First-principles data

Within r²SCAN+SOC, AuCu₄Mg₂Zn₂ [Imm2, #44] (remark: doubtful: it includes the strain energy of another functional's geometry) is found to have an enthalpy of mixing ΔH_mix from the I4/mmm end members AuCu₄Zn₄ and AuCu₄Mg₄ of -13.68 meV/atom.